Simulation summary

r2SCAN meta-GGA gives an In atom (bonded to 6 O; to 5 O without the defect; 2.72 Å from the defect) at interstitial H (charge +1; as a hydroxyl; nearest metals Zn at 2.4 Å, Zn at 2.4 Å, In at 2.7 Å, In at 2.7 Å and In at 2.7 Å) in low-density a-InGaZnO₄ (ρ = 5.24 g/cm³) (remark: such values missed their lab check, which had only other elements; a learned potential made the glass) a ¹¹⁵In NMR quadrupolar coupling parameter C_Q of 192 MHz and an electric field gradient asymmetry parameter of 0.37. ωB97M-V//ωB97X-D3(BJ) predicts that gaseous Al(CF3)Cl (name: chloro(trifluoromethyl)aluminium) has an energy of the rearranged cation relative to the cation at the neutral geometry of -2.45 eV and an anion relaxation energy (E_relaxed − E_neutral geometry) of -0.51 eV. r²SCAN on r²SCAN+rVV10 geometries predicts that intact adsorbed 3-hexyne on ruthenium (0001) bearing a complete H adlayer in the fcc positions (surface concentration Γ = 0.99 nm⁻²) (remark: at best metastable, as a reacted form is lower; a bond of the surface opens) has a surface work function in the presence of the adsorbate of 4.13 eV. r2SCAN meta-GGA gives a fluorine interstitial defect adjacent to a fluorine interstitial defect (Fᵢ–Fᵢ) in diamond-cubic Ge (Fd-3m) (at the measured lattice, charge 0, atom: F with 2 Ge at 1.94 to 2.15 Å and 1 F at 2.31 Å, part of the defect) a QTAIM atomic charge of F in the ground state of -0.77 e. RPBE//r²SCAN+rVV10 gives the reaction Cl* + H* → HCl(g) (recombinative desorption) at neighbouring atoms of two dimers in one row (Ge-Cl and Ge-H) on otherwise clean Ge(001)-(2×1) with the first atom dimerised to one B atom (2.56 nm² simulation cell) (remark: r2SCAN+rVV10 missed its lab check on barriers) an activation energy barrier (Ea) of 1.44 eV, a reverse reaction barrier relative to the adsorbed product state of 0.28 eV and an overall reaction barrier, maximum energy rise from any state to a subsequent state, including product desorption of 1.44 eV. r²SCAN+rVV10 gives polar orthorhombic (Pca21) Hf₀.₅Zr₀.₅O₂ with In on 12.5% of the cation sites and Nb on 12.5% of the cation sites (zero stress, single Hf₁₂Zr₁₂In₄Nb₄O₆₄ SQS, lowest-energy unconstrained switching path found, 32 f.u. reversed) a volume per cation site at the transition state of 33.70 Å^3 and a calculated energy band gap (at the transition state) of 3.65 eV. r2SCAN meta-GGA predicts that an In atom (bonded to 6 O; 3.57 Å from the defect) at an O vacancy holding two H (charge 0; as two H on metals; the missing O was bonded to 1 In and 2 Ga; nearest metals Ga at 1.8 Å, In at 2.1 Å, Ga at 2.5 Å, Zn at 3.3 Å and Ga at 3.4 Å) in amorphous 2:3:1 indium-gallium-zinc oxide (remark: such values missed their lab check, which had only other elements; a learned potential made the glass) has a ¹¹⁵In NMR quadrupolar coupling parameter C_Q of 119 MHz and an electric field gradient asymmetry parameter of 0.72. RPBE-D3//r²SCAN+rVV10 predicts that acetic acid adsorbed on Si(110), with one H on each top Si atom (intact molecule, surface coverage 0.80 nm^-2) (remark: not checked against measurements; at best metastable, as a reacted form is lower in r2SCAN+rVV10) has an adsorption energy, defined as E(adsorbate/surface) − E(surface) − E(free adsorbate) of -0.22 eV. PBE0-D3(BJ)//ωB97X-D3(BJ) gives the gas-phase ligand exchange IrF6 + Si2H6 → IrHF5 + SiH3SiH2F (remark: not checked against measurements; strong spin-orbit coupling is left out) a molar reaction enthalpy ΔrH at T = 298 K of -122.2 kJ/mol. r²SCAN + T-matrix and Boltzmann transport predicts that La on Si's site in 4H-SiC (P63mc) (4H polytype, quasi-cubic (k) Si site, charge -1, no free-carrier scattering, averaged over directions) (remark: this method missed its lab check on dopants that give free carriers; the defect's scattering is probably a little low) has a defect concentration at which κ_latt(300 K) is 10% below its defect-free value of 1.7e+18 cm^-3 and a defect concentration at which κ_latt(300 K) is 50% below its defect-free value of 3e+19 cm^-3. r²SCAN+rVV10 gives a near-interface Si dangling bond backed by three O, SiO₂ on Si₀.₅Ge₀.₅(001) strained to Si (3.6 Å into the amorphous SiO2 from interface 2, total charge 0, reaction: Si• + H2O → Si-OH + H) (remark: one path at one site in one model; an end point may not be fully relaxed; the path dips below its start; not checked against measurements) an initial-state energy, EIS, with the lone neutral dangling bond and H₂O in the gas phase as the energy zero of -0.50 eV. transition-state theory on r²SCAN+rVV10 gives the reaction Si2Cl6 → Si2Cl5* + Cl* at a full inhibitor layer of butanethiol (bound by BuSH → C4H9S* + ½ H2; 6.1 per nm²) on bare Cu(111) slab (supercell area 1.48 nm², p_gas = 10 Pa) (remark: not checked against measurements; a surface atom is drawn up, over an unknown barrier; from a constrained structure, not a true saddle; its electronic state is in doubt; with estimated vibrations) a lg(A/s⁻¹) for the forward reaction of the adsorbed reactant, T = 400 °C of 13.0 and a log10[k(400 °C)/s⁻¹] for the adsorbed precursor state reacting of -26.6. a collision-limit estimate on r²SCAN-D4//PBE0-D3(BJ) gives the gas-phase reaction [Ti(NCO)4]2 → 2 Ti(NCO)4 (remark: not checked against measurements; at the collision or kT/h limit) a log10(k∞,max/s⁻¹) at 200 °C of 13.0 and a log10(k∞,max/s⁻¹) at 300 °C of 13.1. LAK on r²SCAN geometries predicts that an O atom (bonded to 2 Ga and 1 Zn at 1.82 to 2.01 Å) in amorphous 1:1:2 indium-gallium-zinc oxide (undefected host, quenched structure no. 6) (remark: such values missed their lab check; a learned potential made the glass) has an oxygen-17 quadrupolar coupling C_Q of 4.68 MHz. r²SCAN-D4//ωB97X-D3(BJ) gives the gas-phase dissociative electron attachment e⁻ + Ge(O)Me → GeMe + O⁻ (remark: not checked against measurements) a thermochemical threshold at 0 K of 3.39 eV. r²SCAN + a Boltzmann size-effect model predicts that theta-CuAl₂ (I4/mcm) (J ⟂ [10-1] within the (111) surface plane, single crystal, Fuchs-Sondheimer-type diffuse surfaces with p = 0) (remark: not checked against measurements; its bulk resistivity comes from a calculation that missed its lab check) has a 295 K resistivity of a square nanowire, 5 nm × 5 nm cross-section of 19.9 μΩ cm, a 295 K resistivity of a square nanowire, 10 nm × 10 nm cross-section of 12.9 μΩ cm and a 295 K resistivity of a square nanowire, 20 nm × 20 nm cross-section of 9.21 μΩ cm. a collision-limit estimate on ωB97M(2)//PBE0-D3(BJ) with Lindemann falloff gives the gas-phase reaction cymene → cyclo[C(CH3)CHCHC(CHCH3)CHCH] + CH3 (cymene: p-cymene) (remark: not checked against measurements) a log10 of an upper bound on the rate constant in s⁻¹ at 300 °C, in 100 Pa of N₂ of -10.8. B2GP-PLYP-D3(BJ)//ωB97X-D3(BJ) predicts that the gas-phase dissociative electron attachment e⁻ + AlMe2(CH2tBu) → AlMe(CH2tBu) + CH3⁻ (remark: not checked against measurements) has a thermochemical threshold at 0 K of 3.48 eV. r²SCAN+SOC + Boltzmann transport with a constant mean free path gives orthorhombic NiAs₂ (Pbca) (relaxed using the r2SCAN functional, a the shortest axis and c the longest) (remark: not checked against measurements) a transverse orbital magnetoresistance ratio averaged over three axes for field times mean free path of 100 T nm of 4.3 %, a transverse orbital magnetoresistance ratio averaged over three axes for field times mean free path of 1000 T nm of 120 %, a longitudinal orbital magnetoresistance Δρ/ρ at Bℓ = 100 T nm, averaged over three axes of 0.91 % and a longitudinal orbital magnetoresistance Δρ/ρ at Bℓ = 1000 T nm, averaged over three axes of 13 %. HSE06 hybrid DFT predicts that a lithium interstitial defect adjacent to substitutional carbon on the oxygen site (Liᵢ–C_O) in monoclinic Ga₂O₃ (ground-state structure at each charge state q) (remark: not checked against measurements) has a relaxation volume of the defect with charge +1, electron chemical potential at the VBM of 10.6 Å^3, a charge-state +1 relaxation volume, Fermi level pinned to the conduction band edge of 18.1 Å^3, a biaxial strain coefficient of the formation energy ((001) plane, tensile strain positive) in charge state +1, Fermi energy at the valence-band maximum of -362 meV/% and a linear coefficient of E_f(ε) for uniaxial stress in the [100] direction, ε > 0 in tension, charge state +1, εF at the VBM of -174 meV/%. HSE06 on r²SCAN+rVV10 geometries gives an unsupported (001) nanosheet comprising 6 cationic layers of orthorhombic Pca21-HfO₂ (polarization axis c, -1.5% applied biaxial strain, adsorbate-free, faces identified by their as-cleaved polarity) (remark: not checked against measurements) a total energy of the uncleaved crystal at matching strain relative to that of undeformed monoclinic bulk (space group P21/c) of 98.6 meV per cation. ωB97M-V/SMD//B3LYP-D4 with no outer waters gives the [InF₃(OH)(H₂O)₂]⁻(aq) → [InF₃(OH)(H₂O)]⁻(aq) step (octahedral → TBP, both in the singlet state) (water in the balanced reaction taken as liquid) (remark: not checked against measurements) a ΔG°(25 °C) of 5.4 kJ/mol. r²SCAN+rVV10 predicts that the reaction BuCN → C5H8N* + H* (by C-H scission; BuCN = pentanenitrile) on bare Mo(110) slab (1.12 nm² periodic slab model) (remark: not checked against measurements) has a ΔE_rxn (separated reactants → adsorbed products, surface annealed) of -3.98 eV. DFT (PBEsol) predicts that Mn_6 on clean distorted-cubic TaN(100) (putative global minimum, unreacted with the surface) (remark: the same calculation in r2SCAN+rVV10 missed its lab check; a larger cell may hold a lower, longer shape; rests on an intact structure that is metastable against reacting with the surface; a soft, vacancy-free slab, unlike the real crystal) has a per-atom dissociation energy of the supported cluster into isolated adatoms of 0.87 eV, a single-atom removal energy, referenced to an isolated adatom on the surface of 0.82 eV, an E_bind per atom, free-atom reference (positive = stable) of 3.39 eV, a reaction energy for dissociation into adsorbed fragments of 4 and 2 atoms of 1.40 eV and a reaction energy for dissociation into adsorbed fragments of 3 and 3 atoms of 1.83 eV.